DFT results

* rock-salt SrS (Fm-3m), +3.6% biaxial strain in the (110) plane: DFT (PBE) energy relative to the unstrained cell 20.53 meV/atom, mean in-plane stress, positive in tension 3.209 GPa
* orthorhombic tridymite (silicon dioxide) (C222₁, No. 20), under uniaxial strain of -1% in the [100] direction: MACE-MPA-0 (machine-learned potential) energy relative to the unstrained cell 0.325 meV/atom, uniaxial stress, positive in tension -0.659 GPa
* ordered Si₀.₅Ge₀.₅O₂ (Cmmm, No. 65), +3% axial strain along [001] at fixed cross-section: PET-OMAD-S (machine-learned potential) energy relative to the unstrained cell 13.57 meV/atom, uniaxial stress, positive in tension 16.25 GPa
* Mo₆RuNi (Pm3̄, No. 200), under uniaxial strain of -4.5% in the [001] direction: PET-OMat-S (machine-learned potential) energy relative to the unstrained cell 37.87 meV/atom, uniaxial stress, positive in tension -20.53 GPa
* ordered Sn₀.₂₅Si₀.₂₅Ge₀.₅ (I4̄2d, No. 122), +2% axial strain along [001] at fixed cross-section: PET-MAD-S 1.6 (machine-learned potential) energy relative to the unstrained cell 2.882 meV/atom, uniaxial stress, positive in tension 1.850 GPa
* SrPbZr₂O₆ (I4̄2m, No. 121), under uniaxial strain of +3% in the [100] direction: SevenNet-0 (machine-learned potential) energy relative to the unstrained cell 6.841 meV/atom, uniaxial stress, positive in tension 5.069 GPa
* ordered Sc₀.₅In₀.₅N (P4/mmm, No. 123), under uniaxial strain of +1.2% in the [110] direction: DFT (r2SCAN) energy relative to the unstrained cell 1.376 meV/atom, uniaxial stress, positive in tension 2.996 GPa
* BST50 (P4mm, No. 99), under uniaxial strain of +2.4% in the [100] direction: PET-OMAD-S (machine-learned potential) energy relative to the unstrained cell 4.836 meV/atom, uniaxial stress, positive in tension 5.265 GPa
* Ti₃Al₅ (Pmmm, No. 47), +2% axial strain along [100] at fixed cross-section: SevenNet-l3i5 (machine-learned potential) energy relative to the unstrained cell 3.046 meV/atom, uniaxial stress, positive in tension 3.005 GPa
* MnTiO3 (R3c), -2.25% biaxial strain in the (0001) plane, other dimensions held: rigid-ion Morse (force field) energy relative to the unstrained cell 16.30 meV/atom, mean in-plane stress, positive in tension -11.37 GPa
* In₃GaP₃As (R3m, No. 160), ε_biax = -1% in the (0001) plane: DFT (PBE) energy relative to the unstrained cell 2.079 meV/atom, mean in-plane stress, positive in tension -1.298 GPa
* BeLa₃PS₄ (P4̄3m, No. 215), biaxially strained by +2% in the (001) plane, cell otherwise fixed: PET-OMAD-S (machine-learned potential) energy relative to the unstrained cell 9.721 meV/atom, mean in-plane stress, positive in tension 2.996 GPa
* LiAg₃Cl₄ (P4̄3m, No. 215), ε_biax = -3% in the (001) plane: CHGNet 0.3.0 (machine-learned potential) energy relative to the unstrained cell 0.048 meV/atom, mean in-plane stress, positive in tension -0.050 GPa
* MgZnBi₄O₁₂ (Pm, No. 6), ε_biax = +0.8% in the (001) plane: DFT (PBEsol) energy relative to the unstrained cell 1.077 meV/atom, mean in-plane stress, positive in tension 1.562 GPa
* MnFe₄Co₃ (Cmm2, No. 35), ε_biax = -1.5% in the (001) plane: DFT (PBE) (remark: doubtful) energy relative to the unstrained cell 6.180 meV/atom
* Cd6SSe2Te3 (Cm), -2.25% biaxial strain in the (001) plane: Stillinger-Weber (force field) energy relative to the unstrained cell 8.215 meV/atom, mean in-plane stress, positive in tension -1.956 GPa